1. amorphous Al2O3 with 7.2 OH/nm², reaction PCl3 → PCl2* + Cl*, cell footprint 1.11 nm²: r²SCAN+rVV10 (remark: one patch of a glass that a learned potential made; the slab has a lower form) P–O separation at the saddle point for the bond that forms 2.10 Å, Cl–Al separation at the saddle point for the bond that forms 2.34 Å, dTS(P–Cl) of the bond cleaved in the reaction 2.42 Å, lower bound on the imaginary frequency of the transition state 97 cm^-1